{"compound": "NiIr", "space_group": "Pm3̄m, #221", "system": "same cell size and shape as IrAl", "method": "HSE12", "total magnetic moment per atom [μB per atom]": 1.21}
{"compound": "PtCaGe", "space_group": "Imm2, #44", "system": "at 1.5 GPa", "method": "DFT (r2SCAN)", "frequency of the lowest Γ-point optical mode (negative values denote imaginary frequencies) [cm^-1]": 77.99}
{"compound": "ScGe₂GaSeS₄", "space_group": "Cm, #8", "method": "DFT (r2SCAN)", "remark": "without LO-TO splitting", "highest-frequency Γ mode without LO–TO splitting [cm^-1]": 307}
{"compound": "Nb₃Ta₂HfN₆", "space_group": "P6̄m2, #187", "method": "DFT (r2SCAN)", "resistivity ρ at 300 K [μΩ·cm]": 33.0}
{"compound": "HfSeH₂", "space_group": "R3m, #160", "method": "MACE-MPA-0 (machine-learned potential)", "atomic volume [Å3/atom]": 11.9}
{"compound": "Zn₂Cd₂MgSe₅", "space_group": "R3m, #160", "method": "hybrid DFT (HSE06)", "computed direct gap Eg,dir [eV]": 1.985}
{"compound": "K₂RbOCl", "space_group": "P4/mbm, #127", "method": "hybrid DFT (HSE06)", "atomic volume [Å3/atom]": 28.6}
{"compound": "Al₄AgSi", "space_group": "P4/mmm, #123", "method": "PET-OMat-S (machine-learned potential)", "bulk modulus [GPa]": 78}
{"compound": "SrAl2Te4", "space_group": "P4/nbm", "system": "-2% biaxial strain in the (110) plane", "method": "DFT (r2SCAN)", "E_strained − E_unstrained [meV/atom]": 5.795, "mean in-plane normal stress in the tension-positive convention [GPa]": -1.418}
{"compound": "Ba₂NaKBr₆", "space_group": "R3, #146", "method": "rev-vdW-DF2", "computed direct gap Eg,dir [eV]": 4.265}
{"compound": "Zn₄MgSe₅", "space_group": "I4̄m2, #119", "system": "(001)-plane biaxial strain: -3%", "method": "HISS", "computed Eg [eV]": 3.07}
{"compound": "AlMnV", "space_group": "I4mm, #107", "method": "hybrid DFT (HSE06)", "remark": "without LO-TO splitting", "highest-frequency Γ mode without LO–TO splitting [cm^-1]": 438}
{"compound": "GaIn₄BAs₆", "space_group": "C222, #21", "method": "PET-OMat-S (machine-learned potential)", "atomic volume [Å3/atom]": 25.5}
{"compound": "In₄C₃", "space_group": "R3̄m, #166", "method": "DFT-LDA", "frequency of the lowest Γ-point optical mode (negative values denote imaginary frequencies) [cm^-1]": 62.66}
{"compound": "Al₂PdFe", "space_group": "P4/mmm, #123", "method": "TPSS", "average DOS within approximately ±0.2 eV of the Fermi level [states/eV per atom]": 0.243, "Fermi velocity averaged over the Fermi surface [10⁵ m/s]": 5.501}
{"compound": "MgCdO2", "space_group": "R3m", "method": "B1WC", "computed Eg [eV]": 1.98}
{"compound": "AlIn₂PAs₂", "space_group": "Cm, #8", "method": "DFT (r2SCAN)", "remark": "without LO-TO splitting", "highest-frequency Γ mode without LO–TO splitting [cm^-1]": 410}
{"compound": "Ga₂Zn₂Y", "space_group": "I4/mmm, #139", "system": "at 3 GPa", "method": "hybrid DFT (HSE06)", "atomic volume [Å3/atom]": 17.7}
{"compound": "In₆N₃PAs₂", "space_group": "P31m, #157", "system": "at 2 GPa", "method": "BLYP", "average DOS within approximately ±0.4 eV of the Fermi level [states/eV per atom]": 0.142}
{"compound": "In₃CuSb₂Te₂", "space_group": "P4̄m2, #115", "method": "DFT (r2SCAN)", "atomic volume [Å3/atom]": 32.8}
{"compound": "C", "space_group": "Fd3̄m, #227", "system": "+2.4% strain along [111], no Poisson relaxation", "method": "MS0", "E_strained − E_unstrained [meV/atom]": 11.91, "stress along the uniaxial loading direction (positive for tension) [GPa]": 28.33}
{"compound": "PbHfO3", "space_group": "R-3", "method": "DFT (PBEsol)", "orientationally averaged electronic relative permittivity εr,∞": 5.056, "n∞ (orientational average)": 2.249}
{"compound": "In3Al2P3As2", "space_group": "R3m", "method": "DFT (r2SCAN)", "remark": "doubtful", "c-axis component of the lattice thermal conductivity tensor at 300 K [W/m·K]": 11.57}
{"compound": "CaGeO3 perovskite", "space_group": "Pnma", "system": "+0.5% uniaxial strain along [001]", "method": "DFT (r2SCAN)", "frequency of the lowest Γ-point optical mode (negative values denote imaginary frequencies) [cm^-1]": 148.7, "orientationally averaged electronic relative permittivity εr,∞": 4.083, "n∞ (orientational average)": 2.021}